First-principles data

Crystal, Symmetry, System, Method, Remark, Result
the gas-phase dissociative electron attachment e⁻ + AlCl(OH)2 → AlCl(OH) + OH⁻, -, -, r2SCAN-D4//ωB97X-D3(BJ), not checked against measurements, thermochemical threshold at 0 K 3.64 eV
appearance of Cl⁺ from gaseous IrCl3(OH) under electron impact (co-products: IrCl2(OH) + 2 e⁻), -, -, B2GP-PLYP-D3(BJ)//ωB97X-D3(BJ), not checked against measurements; a ground state's spin is unsure, thermochemical threshold at 0 K 15.22 eV
reaction Ru(dmbd)* + O* → Ru(CH3C(CH)C(CH2)CH3)* + OH* on Ru(10-15), -, "dmbd: 2,3-dimethylbutadiene", harmonic transition-state theory on RPBE//rev-vdW-DF2, -, "log10 of the forward rate coefficient in s⁻¹ per surface site at 200 °C, for unit coverages of the reactants -1.2; log10 of the forward rate coefficient in s⁻¹ per surface site at 300 °C, for unit coverages of the reactants 1.3; log10 of the forward rate coefficient in s⁻¹ per surface site at 400 °C, for unit coverages of the reactants 3.1; log10(k_rev/s⁻¹) at 300 °C, per site at unit coverages 2.7"
formation of the loosely bound complex CH2FCF2⁻ and a free F atom by DEA to CH2FCF3 in the gas phase, -, "parent molecule: 1,1,1,2-tetrafluoroethane", r2SCAN-D4//ωB97X-D3(BJ), not checked against measurements, thermochemical threshold at 0 K 3.20 eV
rock-salt TiN, -, Co on the Ti site, PBEsol, not checked against measurements, "principal value of the isotropic elastic dipole tensor, P (positive = expansive) -1.9 eV"
a-InGaZnO (In:Ga:Zn = 5:1:3), -, "O atom (bonded to 1 In and 2 Ga; 2.58 Å from the defect) at interstitial H (charge +1; as a hydroxyl; nearest metals Zn at 2.3 Å, In at 2.6 Å, In at 2.7 Å, In at 2.7 Å and Zn at 3.0 Å)", LAK on r2SCAN geometries, such values missed their lab check; a learned potential made the glass, ¹⁷O quadrupolar coupling constant C_Q 5.00 MHz
titanium–cadmium neutral-atom pair in isolation, -, "lowest state found, E(AB) − E(A) − E(B)", scalar-relativistic PBE0, not checked against measurements, interaction potential at an internuclear distance of 0.3 Å 7053.0 eV; interaction potential at an internuclear distance of 0.35 Å 4744.9 eV; interaction potential at an internuclear distance of 0.4 Å 3322.0 eV; interaction potential at an internuclear distance of 0.45 Å 2397.8 eV; interaction potential at an internuclear distance of 0.5 Å 1779.4 eV; interaction potential at an internuclear distance of 0.6 Å 1011.6 eV
amorphous InGaZnO4 (cooled at 3 K/ps), -, "O atom (bonded to 1 In, 1 Ga and 1 Zn; 2.91 Å from the defect) at an O vacancy (charge +2; the missing O was bonded to 1 In, 1 Ga and 2 Zn; nearest metals Zn at 2.1 Å, Zn at 2.3 Å, In at 2.5 Å, Zn at 3.0 Å and Ga at 3.1 Å)", r2SCAN, such values missed their lab check; a learned potential made the glass; includes a lasting rearrangement of the glass, ¹⁷O quadrupolar coupling constant C_Q 5.61 MHz; quadrupolar asymmetry parameter η_Q 0.42
BaIrIn2, Cmcm, "r2SCAN structure, axes a < c < b", r2SCAN, -, ballistic conductance per unit area across the (001) plane 0.373 ×10¹⁵ S/m²; ballistic conductance per unit area across the (100) plane 0.411 ×10¹⁵ S/m²; ballistic conductance per unit area across the (010) plane 0.235 ×10¹⁵ S/m²; ballistic conductance per unit area across the (110) plane 0.395 ×10¹⁵ S/m²; ballistic conductance per unit area across the (101) plane 0.404 ×10¹⁵ S/m²; ballistic conductance per unit area across the (011) plane 0.354 ×10¹⁵ S/m²
gaseous Cu(acac), -, acac: acetylacetonato, PBE0-D3(BJ), -, interatomic distance between the central copper atom and the oxygen atom of the ligand 1.877 angstrom; IAO atomic charge at the Cu center 0.71 e; QTAIM atomic charge q(Cu) at the central atom 0.69 e
gas-phase reaction SnMe3(NHiPr) → SnHMe3 + HN=CMe2, -, -, PBE0-D3(BJ), -, magnitude of the imaginary vibrational frequency at the first-order saddle point 814 cm-1; length of the C-H bond being cleaved at the first-order saddle point 1.475 angstrom; length of the Sn-N bond being cleaved at the first-order saddle point 2.413 angstrom; Sn···H separation in the TS structure for the nascent bond 1.924 angstrom
hexagonal TaN, "P-6m2, hexagonal", "solute Co atoms, chemical potentials bounded by the elemental phases or spontaneous vacancy formation, competing compounds not considered", r2SCAN, this method missed its lab check, "equilibrium E_a for Ta-vacancy-assisted diffusion from the ground-state site, Ta-rich 5.98 eV; N-rich equilibrium activation enthalpy of diffusion via V_Ta, with its most stable site as the zero of energy 3.33 eV"
elementary step CHNH* + * → CNH* + H* on Ni(111), -, -, optB88-vdW//rev-vdW-DF2, the same calculation in rev-vdW-DF2 missed its lab check, E_a from the adsorbed reactant 0.82 eV
"otherwise clean Si(001)-2×1, with its top three layers of Ge", -, "reaction H* + H* → H2(g) (recombinative desorption) at the two atoms of one dimer (Ge-H and Ge-H), surface cell area 2.36 nm²", HSE06-D3(BJ)//r2SCAN+rVV10, not checked against measurements; other bonds change too; the surface rearranged as it relaxed, reaction energy to the separated products 1.17 eV; energy change of reaction up to the adsorbed products 1.06 eV; E_des (product) 0.11 eV
the gas-phase reaction BMe2(nPr) → BMe2 + nPr, -, -, PBE0-D3(BJ), not checked against measurements, bond strength as the dissociation enthalpy at T = 298 K 404.3 kJ/mol; reaction entropy at 298 K and 1 bar 190 J/(mol K)
bare Rh(111), -, "Al atom (in AlCl2; bonded to 2 Cl, and to 3 Rh of the surface) of reacted AlCl3 (split into AlCl2 (on Rh) and Cl (on Rh)), coverage 1.01 per nm²", RPBE ΔSCF on r2SCAN+rVV10 geometries, "its lab check passed, but had no case like this; its calibration, in a metal, may not carry over; other products may be lower", "Al 2p3/2 core-level binding energy (CLBE, Fermi-level reference, aligned to one measured peak) 73.21 eV"